Simulation summary

| formula | symmetry | theory | result |
|---|---|---|---|
| Bi₆AgPt | R-3, No. 148 | r²SCAN+rVV10 | free-carrier plasma energy without interband screening 4.60 eV; lowest plasmon excitation energy 13.98 eV; −ε′/ε″ (633 nm) 0.86; fraction of incident sunlight absorbed by an opaque specimen 25 %; visible light transmittance of a 10 nm film 18 %; energy width ΔE of the hyperbolic window 0.00 eV |
| Pt₂PdRh | P4/mmm, No. 123 | r²SCAN | free-carrier plasma energy without interband screening 7.51 eV; minimum unscreened ħω_p over polarizations 7.38 eV; −ε′/ε″ (633 nm) 0.90; fraction of incident sunlight absorbed by an opaque specimen 21 %; visible light transmittance of a 10 nm film 15 %; energy width ΔE of the hyperbolic window 0.00 eV |